{"formula": "Sr2ZnNi2(PO4)4", "sg": "P1", "xc": "r2SCAN+U", "V/N [Å³ per atom]": 12.1}
{"formula": "Sr2PtAu3", "sg": "Pmm2", "xc": "r2SCAN", "density of states at the Fermi level with spin-orbit coupling [per eV per atom]": 0.34}
{"formula": "ScHf2Co", "sg": "Cmcm", "xc": "r2SCAN", "average Bader volume of Sc [Å^3]": 13.1, "average Bader volume of Hf [Å^3]": 20.7, "average Bader volume of Co [Å^3]": 23.7}
{"formula": "C5H12N2O", "sg": "C2/c", "xc": "r2SCAN+rVV10", "mean net atomic charge of C from Bader analysis [e]": 0.65, "mean net atomic charge of H from Bader analysis [e]": 0.04, "mean net atomic charge of O from Bader analysis [e]": -1.27, "mean net atomic charge of N from Bader analysis [e]": -1.25}
{"formula": "CrN6H18I7", "sg": "C2/m", "xc": "r2SCAN+U+rVV10", "number of electrons in occupied 5p states per I atom": 5.3, "I 5p-band center vs. VBM (occupied states) [eV]": -1.47}
{"formula": "Cu2Zn3(SO4)2(OH)6·4H2O", "sg": "P-1", "xc": "r2SCAN", "C44 [GPa]": 13.9, "C55 [GPa]": 12.4, "C66 [GPa]": 25.5, "C14 [GPa]": -1.6, "C15 [GPa]": -7.7, "C16 [GPa]": 2.7}
{"formula": "MnPd6Al", "sg": "P4/mmm", "xc": "r2SCAN", "R(450 nm) [%]": 63, "R(550 nm) [%]": 60, "R(633 nm) [%]": 57, "R(650 nm) [%]": 57}
{"formula": "RbH3As4O12", "sg": "P1", "xc": "HSE06", "calculated band gap [eV]": 5.16}
{"formula": "Ca3Cu2Sn3", "sg": "Cmcm", "xc": "r2SCAN", "R(450 nm) [%]": 49, "R(550 nm) [%]": 52, "R(633 nm) [%]": 53, "R(650 nm) [%]": 53}
{"formula": "CsPuSnCl6", "sg": "P312", "xc": "r2SCAN+U", "Sn 5s-band center vs. VBM (occupied states) [eV]": -4.59, "number of electrons in occupied 5p states per Sn atom": 1.2, "number of electrons in occupied 3p states per Cl atom": 5.5, "Cl 3p-band center vs. VBM (occupied states) [eV]": -2.74}
{"formula": "SrPdSb", "sg": "P-6m2", "xc": "r2SCAN+rVV10", "bulk modulus K [GPa]": 61}
{"formula": "CsBa2PuO6", "sg": "P21/c", "xc": "r2SCAN shifted to the HSE06 gap", "long-wavelength limit of the optical refractive index n∞": 2.01, "optical permittivity ε_opt": 4.04, "RI at 589 nm": 2.09, "birefringence Δn at long wavelengths": 0.032, "optical birefringence at 589 nm": 0.031, "Abbe number (νd)": 16}